DFT results

With r2SCAN meta-GGA, we obtain for the 197Au Mössbauer effect in AuBa₂Ge₃ (Fmmm, orthorhombic) a quadrupole splitting (Au) of 3.64 mm/s, a field gradient Vzz (Au) of 34.3 ×10²¹ V/m² and a field gradient's asymmetry (Au) of 0.04. With r2SCAN meta-GGA, we obtain for CdS2O7 (P21/c) (at 300 K) a lattice thermal conductivity of 1.1 W/(m K), an isotopically pure lattice thermal conductivity of 1.1 W/(m K), a lattice thermal conductivity in 100 nm grains of 0.94 W/(m K), a lattice thermal diffusivity of 0.56 mm²/s and a heat capacity weighted anharmonic linewidth percent of frequency of 3.9. Calculations on the 193Ir Mössbauer effect in IrMn₂ (Pnma, orthorhombic) with r2SCAN meta-GGA yield a quadrupole splitting (Ir) of 1.65 mm/s, a field gradient Vzz (Ir) of 10.5 ×10²¹ V/m² and a field gradient's asymmetry (Ir) of 0.36. With r2SCAN meta-GGA, we obtain for the 197Au Mössbauer effect in InAuAg₂Mg₂Sc₂ (P4̄m2, tetragonal) a quadrupole splitting (Au) of -0.08 mm/s, a field gradient Vzz (Au) of -0.74 ×10²¹ V/m² and a field gradient's asymmetry (Au) of 0.00. Calculations on I-42d MgSiAs2(001) on I-42d MgGeAs2(001), fit 2 with r2SCAN+rVV10 (remark: not checked against measurements) yield a conduction offset (film less substrate) of 0.06 eV. With r2SCAN with HSE06 band edges, we obtain for Al_Si in Ti₂La₂SiO₉ (C2/m, monoclinic) (in the growth that favours it most) a formation energy with Fermi level in mid gap of 1.08 eV. With r2SCAN + spin-orbit coupling, we obtain for AuAlS2 (P63/mmc) a undoped conductivity over relaxation time (900 K) of 0.00015 ×10¹⁸ per Ω m s. With r2SCAN + spin-orbit coupling, we obtain for ZnPt₅Fe₄ (P4/mmm, tetragonal) a magnetic anisotropy constant of 5.30 MJ/m³, a magnetic anisotropy energy of 1.2 meV per magnetic atom, a magnetic anisotropy field of 11 T, a magnetic hardness parameter of 2.14 and a bound on the energy product of 289 kJ/m³. Calculations on RhNi₃La₂As₄ (P4̄m2, tetragonal) with r2SCAN meta-GGA yield an energy above hull of 25 meV/atom. With r2SCAN + spin-orbit coupling, we obtain for V₅Se₂S₆ (C2/m, monoclinic) an orbital moments (spins along [1 0 −0.41], Se) of 0.005 μB and an orbital moments (spins along b, Se) of 0.006 μB. With r2SCAN meta-GGA, we obtain for PtIrRhHf (Pmmm, orthorhombic) a field gradient Vzz (Hf) of 3.61 ×10²¹ V/m², a field gradient's asymmetry (Hf) of 0.56, a quadrupole coupling size (Hf) of 294 MHz, a highest NQR line (Hf) of 60.9 MHz and a field gradient Vzz (Rh) of 2.23 ×10²¹ V/m². Calculations on ZnPt₆Ir (C2/m, monoclinic) with r2SCAN meta-GGA yield a field gradient Vzz (Ir) of 3.44 ×10²¹ V/m², a field gradient's asymmetry (Ir) of 0.96, a quadrupole coupling size (Ir) of 67.9 MHz and a highest NQR line (Ir) of 38.8 MHz. Calculations on the 197Au Mössbauer effect in AuIr₂CoLa₆ (R3, rhombohedral) with r2SCAN meta-GGA yield a quadrupole splitting (Au) of -1.06 mm/s, a field gradient Vzz (Au) of -9.96 ×10²¹ V/m² and a field gradient's asymmetry (Au) of 0.00. With r2SCAN + spin-orbit coupling, we obtain for AlPtNi₂ (P4/mmm, tetragonal) a magnetic anisotropy constant of 0.94 MJ/m³, a magnetic anisotropy energy of 0.14 meV per magnetic atom, a magnetic anisotropy field of 11 T, a magnetic hardness parameter of 5.05 and a bound on the energy product of 9 kJ/m³. Calculations on Co₈HfSc₃ (R3m, rhombohedral) with r2SCAN + spin-orbit coupling yield a magnetic anisotropy energy of 0.057 meV per magnetic atom and a magnetic anisotropy field of 1.9 T. Calculations on ZrSrSe₃ (Pnma, orthorhombic) with HSE06 + spin-orbit coupling yield a undoped Seebeck coefficient (300 K) of 167 μV/K. With r2SCAN + spin-orbit coupling, we obtain for ZrVP₂O₈ (C2/m, monoclinic) an orbital moments (spins along [−0.22 1 −0.17], V) of -0.029 μB and an orbital moments (spins along [0.35 0.42 1], V) of -0.028 μB. Calculations on PtPd₈Fe₂ (C2/m, monoclinic) with r2SCAN + spin-orbit coupling yield a magnetic anisotropy constant of 0.33 MJ/m³, a magnetic anisotropy energy of 0.17 meV per magnetic atom, a magnetic anisotropy field of 1.2 T, a magnetic hardness parameter of 0.91 and a bound on the energy product of 99 kJ/m³. Calculations on CsPdCr2O8 (P-3) with r2SCAN shifted to the HSE06 gap yield a direct absorption at 589 nm of 8.2 per μm. Calculations on the 193Ir Mössbauer effect in Au₃IrNb₁₂ (Pmmm, orthorhombic) with r2SCAN meta-GGA yield a quadrupole splitting (Ir) of -0.23 mm/s, a field gradient Vzz (Ir) of -1.52 ×10²¹ V/m² and a field gradient's asymmetry (Ir) of 0.01. With HSE06 + spin-orbit coupling, we obtain for GaAs/In0.4375Al0.5625P on GaAs(001) an electron barrier from the first layer into the second of 0.150 eV. Calculations on the 197Au Mössbauer effect in Au₂Nb₃Ti₃ (R32, rhombohedral) with r2SCAN meta-GGA yield a quadrupole splitting (Au) of -0.13 mm/s, a field gradient Vzz (Au) of -1.23 ×10²¹ V/m² and a field gradient's asymmetry (Au) of 0.00. Calculations on p-type transport in HfPdBa₂O₆ (Fm3̄m, cubic) with HSE06 + spin-orbit coupling yield a highest power factor over relaxation time (300 K) of 20 ×10¹⁰ W/(m K² s), a highest power factor over relaxation time (600 K) of 43 ×10¹⁰ W/(m K² s) and a highest power factor over relaxation time (900 K) of 53 ×10¹⁰ W/(m K² s). With HSE06 + spin-orbit coupling, we obtain for p-type transport in ZnBaGe (P6₃/mmc, hexagonal) a Seebeck coefficient at 300 K (doping 1e+20 per cm³) of 1 μV/K.